Computed values

formula, symmetry, system, functional, remark, result
MAX-phase niobium gallium carbide, -, "Al atom occupying a Ga lattice site (Al_Ga), 25% Al-doped", PBE, -, density of states within about 0.4 eV of the Fermi level 0.405 states/eV per atom
ordered Hf₀.₂Ti₀.₈N, "I4/m, #87", "Zr atom occupying a Hf lattice site (Zr_Hf), 25% Zr-doped", PBEsol, -, density of states within about 0.4 eV of the Fermi level 0.416 states/eV per atom
Ti₃CrN₄, "Pm3̄m, #221", "Cl atom occupying a N lattice site (Cl_N) (next to 6 Ti), 12.5% Cl-doped", PBEsol, -, density of states within about 0.4 eV of the Fermi level 0.293 states/eV per atom; spin polarisation near the Fermi level -1.07 %; net spin moment of the cell 5.377 μB; largest spin moment on one atom 2.276 μB
Li₄Cd₂SnPd, "P4/mmm, #123", -, PBEsol, -, density of states within about 0.4 eV of the Fermi level 0.286 states/eV per atom; energy of mixing from Li2CdPd and Li2CdSn in the Fm-3m structure 19.03 meV/atom
TiSnS₄, "P2/m, #10", "neutral S antisite on the Sn site (S_Sn), calculated in a cell of 24 atoms", PBE+D3(BJ), -, density of states within about 0.4 eV of the Fermi level 0.127 states/eV per atom
TiPtSe4, P-3m1, "Ta substituting for Ti, 1 in 4", rev-vdW-DF2, -, density of states within about 0.4 eV of the Fermi level 0.349 states/eV per atom
HfZr₅N₆, "P2/m, #10", -, PBEsol, -, density of states within about 0.4 eV of the Fermi level 0.313 states/eV per atom
Ti₆Ir₇Al₁₆, "Fm3̄m, #225", "neutral Ti antisite on the Ir site (Ti_Ir) (site 2 of 2), calculated in a cell of 29 atoms", PBE, -, density of states within about 0.4 eV of the Fermi level 0.594 states/eV per atom
HfZrNbN₃, "Imm2, #44", "Ta atom occupying a Nb lattice site (Ta_Nb), 20% Ta-doped", revPBE, -, density of states within about 0.4 eV of the Fermi level 0.329 states/eV per atom
Hg3Li, P63/mmc, "neutral Li-on-Hg antisite, 24-atom cell", PBE+D4, -, density of states within about 0.4 eV of the Fermi level 0.306 states/eV per atom
Sc₂ZnAl, "Fm3̄m, #225", -, AM05, -, density of states within about 0.4 eV of the Fermi level 0.621 states/eV per atom
NbMoS₂Se₂, "P6̄m2, #187", "In atom occupying a Nb lattice site (In_Nb), 1 out of 4", GFN1-xTB (tight binding), doubtful: it relaxed to a cell whose proportions differ from the given one's by over 8%, density of states within about 0.4 eV of the Fermi level 0.588 states/eV per atom
Au3Ag, R-3m, "neutral Au vacancy (site 4 of 4), 32-atom cell", WC, doubtful, density of states within about 0.4 eV of the Fermi level 0.344 states/eV per atom
WV₃S₄Te₄, "P3m1, #156", "I atom occupying a Te lattice site (I_Te) (site 3 of 4), 25% I-doped", r2SCAN+rVV10, -, density of states within about 0.4 eV of the Fermi level 0.296 states/eV per atom; spin polarisation near the Fermi level 3.22 %; net spin moment of the cell 2.149 μB; largest spin moment on one atom 1.282 μB
MgCu2-type CaAl₂, -, "Ge atom occupying an Al lattice site (Ge_Al), 1 out of 16", PBEsol, -, density of states within about 0.4 eV of the Fermi level 0.483 states/eV per atom
Ta₆InSn, "Pm3̄, #200", "neutral In antisite on the Ta site (In_Ta), calculated in a cell of 32 atoms", PBE, -, density of states within about 0.4 eV of the Fermi level 0.886 states/eV per atom
SnSi2Ge3, P3m1, "neutral Sn-on-Si antisite (site 2 of 2), 24-atom cell", PBE, -, density of states within about 0.4 eV of the Fermi level 0.076 states/eV per atom
Mn₃CoPt₂Ni₂, "C2/m, #12", -, PBEsol, doubtful, density of states within about 0.4 eV of the Fermi level 1.107 states/eV per atom; energy of mixing from Co2PtNi and Mn2PtNi in the Cmmm structure -4.070 meV/atom
AuInTe2, R3m, "Cd substituting for Au, 1 in 7", PBEsol, -, density of states within about 0.4 eV of the Fermi level 0.242 states/eV per atom
NbWMo₂S₈, "P1, #1", "neutral missing S atom (v_S) (site 6 of 8), calculated in a cell of 24 atoms", LDA, -, density of states within about 0.4 eV of the Fermi level 0.244 states/eV per atom
ordered Hf₀.₅Ti₀.₅SeTe, "P3m1, #156", "As atom occupying a Se lattice site (As_Se) (next to 3 Hf), 12.5% As-doped", PBE+D3(BJ), -, density of states within about 0.4 eV of the Fermi level 0.362 states/eV per atom
NiAs-type platinum monobismuthide, -, -, r²SCAN, -, density of states within about 0.4 eV of the Fermi level 0.463 states/eV per atom
TiIrO₄, "Cmmm, #65", "Fe atom occupying an Ir lattice site (Fe_Ir), 1 out of 4", PBE, -, density of states within about 0.4 eV of the Fermi level 0.441 states/eV per atom; spin polarisation near the Fermi level -12.33 %; net spin moment of the cell 1.345 μB; largest spin moment on one atom 1.438 μB
RuBr3, P63/mcm, "neutral Ru interstitial, under +1.2% of biaxial strain in the (0001) plane, 24-atom cell", rev-vdW-DF2, doubtful, density of states within about 0.4 eV of the Fermi level 0.409 states/eV per atom